{"formula": "α-Al2O3", "sg": "R-3c", "case": "vacancy of O next to a vacancy of O, charge -1, spin 1/2, about Ci symmetry, nucleus: Al with 5 O at 1.88 to 1.98 Å, 2.86 Å from the atom with the most spin, mean of 2 alike", "xc": "HSE06", "Voronoi atomic spin population ρ [electrons]": 0.025, "integrated s spin density inside the atomic PAW sphere [electrons]": 0.004, "atomic p spin population ρp (PAW sphere) [electrons]": 0.003, "d-projected spin magnetization within the atom's PAW sphere [electrons]": 0.002}
{"formula": "the reaction RuO(OH)* → RuO* + OH* on Ru(10-15)", "xc": "optB88-vdW//rev-vdW-DF2", "remark": "the same calculation in rev-vdW-DF2 missed its lab check; the barrier may be too low, as DFT didn't follow the whole path", "activation barrier relative to the adsorbed reactant [eV]": 0.28}
{"formula": "O2CH elimination from gaseous Al(O2CH)2⁺ yielding Al(O2CH)⁺", "xc": "ωB97M-V//ωB97X-D3(BJ)", "remark": "not checked against measurements", "reaction energy for dissociation at 0 K [eV]": 6.13}
{"formula": "the aqueous cleavage of the Zn-O bond of Zn(OH)(H2O)2-OGa(OH)2(H2O) (a cluster model of an oxide of In, Ga, Zn or Sn, such as IGZO or ITO) by HF with H3O⁺", "case": "3 further explicit waters, etchant at 1 mol/L, its parts already together, a path on which the metal first binds the new group", "xc": "ωB97M-V/SMD//B3LYP-D4", "remark": "this method missed its lab check; the metal has fewer neighbors than in many solids, so may react far more easily than its film; the metal may hold too few waters; ωB97M-V's barriers on metals are below measured ones; forms with a further bridge, which can be much lower, were left out", "activation free energy at 25 °C (largest rise from the reactants or any earlier minimum) [kJ/mol]": 26.5, "decadic logarithm of the Eyring–Polanyi rate per bond in s⁻¹ at 25 °C with the pre-formed etchant complex at 1 mol dm⁻³": 8.2}
{"formula": "[Mn(OH)4(H2O)2]⁻(aq)", "case": "octahedral, quintet", "xc": "B3LYP-D4/C-PCM with 12 explicit outer waters", "Mn–O(H) bond length (avg.) [Å]": 1.921, "average manganese–water bond length [Å]": 2.450, "mean H-bond count with outer waters (solute as donor)": 6.5, "average number of solute–outer water hydrogen bonds with the solute as acceptor": 9.5}
{"formula": "amorphous Si2N2O with 1.7 NH2, 3.4 OH and 3.4 NH per nm²", "case": "reaction N-H* + SiCl4 → N-SiCl3* + HCl, 1.18 nm² cell", "xc": "rev-vdW-DF2//r2SCAN+rVV10", "remark": "not checked against measurements; its edge-sharing tetrahedra may be unusually reactive; one patch of a glass that a learned potential made; the adsorbed by-product has given its proton to another atom; the slab has a lower form", "reaction energy with the products still adsorbed, referenced to the separated reactants [eV]": -0.86, "product desorption energy [eV]": 0.81}
{"formula": "Si–Cl bond scission in SiH3-Cl by F⁻(aq)", "case": "3 further explicit waters, etchant at 1 mol/L, associative path", "xc": "DLPNO-CCSD(T)/CBS//B3LYP-D4 plus ωB97M-V/SMD solvation", "remark": "this method missed its lab check; the change with temperature is unreliable; rough, as its top isn't a saddle", "log₁₀(k_TST/s⁻¹) per bond (80 °C, [etchant] = 1 M)": 7.1}
{"formula": "wurtzite-type GaN with yttrium substituted on 16.7% of the cation sites", "case": "(0001) film at +3% biaxial strain, one quasi-random Ga40Y8N48 cell, single domain", "xc": "r2SCAN", "remark": "not checked against measurements", "piezoelectric tensor component e33 [C/m2]": 1.80, "piezoelectric tensor component e31 [C/m2]": -0.30, "piezoelectric tensor component e15 [C/m2]": -0.14, "piezoelectric modulus e31,f of a laterally clamped film [C/m2]": -1.00}
{"formula": "unsupported 4-cation-layer Hf0.5Zr0.5O2 (100) slab cleaved from the antipolar Pbca phase", "case": "indexed on a 10.0 × 5.2 × 5.1 Å cell, Hf and Zr in alternate planes, bare", "xc": "r2SCAN+rVV10", "remark": "this method missed its lab check", "expansion (+) or contraction (−) of the 1–2 cation layer spacing relative to bulk (numbering starts at the outermost layer, both faces averaged) [%]": -2.4, "expansion (+) or contraction (−) of the 2–3 cation layer spacing relative to bulk (numbering starts at the outermost layer, both faces averaged) [%]": 0.4}
{"formula": "amorphous InGaO_x (In/Ga = 2/1)", "case": "O atom (neighbours Ga at 1.90 Å (which has 5 O), Ga at 1.99 Å (4 O), In at 2.13 Å (6 O), In at 2.43 Å (6 O); 2.79 Å from the defect) at an O vacancy (charge +2; the missing O was bonded to 1 In and 2 Ga; nearest metals Ga at 2.3 Å, Ga at 2.4 Å, In at 2.4 Å, Ga at 3.1 Å and Ga at 3.1 Å)", "xc": "HSE06 on r2SCAN geometries", "remark": "such values missed their lab check; a learned potential made the glass; the structure isn't a minimum in HSE06; includes a lasting rearrangement of the glass", "nuclear quadrupole coupling constant C_Q of ¹⁷O [MHz]": -3.15, "EFG asymmetry parameter η": 0.42}
{"formula": "gaseous Cu(acac)(CO)", "case": "name: (acetylacetonato)(carbonyl)copper", "xc": "ωB97M-V without VV10//ωB97X-D3(BJ)", "remark": "not checked against measurements", "electronic contribution to the mean static polarizability [Å^3]": 16.3}
{"formula": "Al-O bond-breaking step in the wet etch of Al(OH)2(H2O)-OSi(OH)3 (cluster model of Al silicate) by aqueous H2O2 (O-O bond retained)", "case": "3 further explicit waters, etchant at 1 mol/L, a path on which the metal first binds the new group", "xc": "ωB97M-V/C-PCM//B3LYP-D4", "remark": "this method missed its lab check; includes the metal's uptake of water; the metal may hold too few waters; forms with a further bridge, which can be much lower, were left out", "G(reactant complex) − G(separated reactants) at 25 °C [kJ/mol]": -13.4, "Gibbs free energy change at 25 °C from the separated reactants to transition state 1 (Al-O bond-forming step) [kJ/mol]": -7.8, "Gibbs free energy of the first intermediate (bond intact, new non-water ligand on the metal) relative to the separated reactants at 25 °C [kJ/mol]": -9.7, "ΔG‡(TS2, H transfer) measured from the separated reactants at 25 °C [kJ/mol]": 12.3, "ΔG(IM2) relative to isolated reactants (bond unbroken, new metal-bound group other than H₂O, T = 25 °C) [kJ/mol]": -0.1, "free energy of the H-transfer transition state TS3 relative to the isolated reactants at 25 °C [kJ/mol]": 44.3}
{"formula": "amorphous phase of In-Ga-Zn-O with 1:3:2 cation stoichiometry", "case": "O atom (neighbours Ga at 1.83 Å (which has 4 O), Zn at 1.96 Å (5 O), In at 2.04 Å (4 O); 2.84 Å from the defect) at an O vacancy (charge +1; the missing O was bonded to 2 In, 1 Ga and 1 Zn; nearest metals In at 2.0 Å, In at 2.0 Å, Ga at 2.2 Å, Zn at 2.5 Å and Zn at 3.6 Å)", "xc": "r2SCAN", "remark": "not checked against measurements; a learned potential made the glass; this form is never the stable one in HSE06", "¹⁷O isotropic hfcc [MHz]": -56.6, "smallest-magnitude principal value of the ¹⁷O hyperfine tensor [MHz]": -45.6, "intermediate-magnitude principal component of the oxygen-17 hyperfine interaction [MHz]": -45.7, "¹⁷O HFC tensor principal value of greatest magnitude [MHz]": -78.7}
{"formula": "AlN(0001), with NH2 on three in four of the top Al atoms and NH3 on the rest", "case": "reaction Ru(acac)2(CO)2 → Ru(acac)2(CO)* + CO (Ru(acac)2(CO)2 = bis(acetylacetonato)dicarbonylruthenium), 1.00 nm² cell", "xc": "HSE06-D3(BJ)//r2SCAN+rVV10", "remark": "r2SCAN+rVV10 missed its lab check on barriers; the polar slab has an unscreened field", "transition-state level, with the zero of energy at the separated reactants [eV]": 1.07}
{"formula": "phosphosilicate glass with one P to eight Si (modelled as Si32P4O74)", "case": "one HCl molecule, at one cell's bottleneck, in a ring of 9 Si, 1 P and 10 O atoms, centred 2.14 Å from the nearest atom of the undisturbed glass, closest contact H to O 2.06 Å", "xc": "transition-state theory on r2SCAN+rVV10", "remark": "not checked against measurements; the glass is a bond-switching model; may hold only below about 10^5 Pa; for the intact gas, which may also react with the glass; a lower path may be missing; uncertain by an order of magnitude or more; a real film may be far more permeable", "log₁₀[P/(mol m⁻¹ s⁻¹ Pa⁻¹)] (that cell, dilute gas, 25 °C)": -34.4}
{"formula": "wurtzite-type AlN with boron substituted on 16.7% of the cation sites", "case": "(0001) film at +2% biaxial strain, one quasi-random Al40B8N48 cell", "xc": "PBEsol", "remark": "the same calculation in r2SCAN+rVV10 missed its lab check", "high-frequency dielectric constant perpendicular to the c axis": 4.77, "high-frequency dielectric constant parallel to the c axis": 4.91}
{"formula": "amorphous SiO2 surface with OH at an areal density of 4.1 nm⁻²", "case": "surface Si atom (bonded to 3 O, and to C of the adsorbate; 0.9 Å below the adsorbate-free surface's top heavy atom) beside reacted AlMe3 (split into C2H6Al (on O) and CH3 (on Si)), coverage 0.69 per nm²", "xc": "PBEsol ΔSCF on r2SCAN+rVV10 geometries", "remark": "its lab check passed, but had no case like this; one small patch, and a learned potential made the glass; the surface is metastable, as it has a lower form; other products may be lower", "binding energy Eb of the silicon 2p3/2 level with respect to the vacuum level of the surface without adsorbates (calibrated to one measured line) [eV]": 108.67, "Si 2p3/2 chemical shift referenced to the substrate's own Si 2p3/2 line [eV]": 0.09}
{"formula": "amorphous phase of In-Ga-Zn-O with 2:1:1 cation stoichiometry", "case": "In atom (bonded to 6 O at 2.10 to 2.23 Å), defect-free, quenched sample 4", "xc": "LAK on r2SCAN geometries", "remark": "such values missed their lab check, which had only other elements; a learned potential made the glass; the sign means little, as η is near 1", "C_Q(¹¹⁵In) [MHz]": -102}
{"formula": "gas-phase dissociation Rh(NH2)(OAc)2⁻ (rearranged) → Rh(OAc)2 + NH2⁻", "xc": "ωB97M-V//ωB97X-D3(BJ)", "remark": "not checked against measurements", "reaction energy for dissociation at 0 K [eV]": 3.31}
{"formula": "H-terminated Ge(001)-(2×1) except at the reaction site", "case": "reaction Cl* + H* → HCl(g) (recombinative desorption) with one atom from each of two neighbouring top atoms that aren't dimerised (GeH-Cl and GeH-H), 2.56 nm² cell", "xc": "r2SCAN+rVV10", "remark": "this method missed its lab check on barriers; a lower path may exist", "activation barrier [eV]": 1.94, "Ea,rev (from adsorbed products) [eV]": 1.53}
{"formula": "aqueous-phase reaction of F⁻/NH4⁺ with the low-k OSG model cluster Si(CH3)(OH)2–OSiH3 that breaks the Si–O bond", "case": "3 further explicit waters, etchant at 1 mol/L, its parts already together, associative path", "xc": "LC-ωPBE-D3(BJ)/SMD//B3LYP-D4", "remark": "this method missed its lab check; the change with temperature is unreliable", "decadic logarithm of the Eyring–Polanyi rate per bond in s⁻¹ at 80 °C with the pre-formed etchant complex at 1 mol dm⁻³": 0.6}
{"formula": "interstitial H near the interface of amorphous Al2O3 on amorphous In3GaZn2O8", "case": "3.2 Å into the amorphous Al2O3 from interface 1, bonded to 1 O at charge +1, bonded to 2 Al + 1 Zn at charge -1", "xc": "HSE06", "remark": "one site in one model; its depth differs with its charge; this method missed its lab check", "effective correlation energy U_eff at charge state 0 [eV]": -3.26}
{"formula": "amorphous WO3 with 4.1 OH per nm² (a model of tungsten's native oxide)", "case": "reaction O-[C3H9Si]* + Hf(NMe2)4 → O-Hf(NMe2)3* + [C3H9Si]NMe2 (Hf(NMe2)4 = tetrakis(dimethylamido)hafnium) at a full inhibitor layer of (dimethylamino)trimethylsilane (bound by SiMe3(NMe2) + H* → SiC3H9* + C2H7N; 2.7 per nm²), less one molecule per cell,, 1.46 nm² cell", "xc": "HSE06-D3(BJ)//r2SCAN+rVV10", "remark": "not checked against measurements; from a constrained structure, not a true saddle; one patch of a glass that a learned potential made; the constraint may raise the top", "transition-state level, with the zero of energy at the separated reactants [eV]": 1.68, "activation barrier relative to the adsorbed state [eV]": 2.56}
{"formula": "amorphous phase of In-Ga-Zn-O with 3:1:1 cation stoichiometry", "case": "In atom (bonded to 4 O; to 5 O without the defect; 2.64 Å from the defect) at an O vacancy (charge 0; the missing O was bonded to 2 In and 1 Ga; nearest metals Ga at 1.6 Å, In at 1.9 Å, In at 2.6 Å, In at 3.5 Å and In at 3.7 Å)", "xc": "HSE06 on r2SCAN geometries", "remark": "such values missed their lab check, which had only other elements; a learned potential made the glass; it may ionize in a larger cell", "C_Q(¹¹⁵In) [MHz]": 412}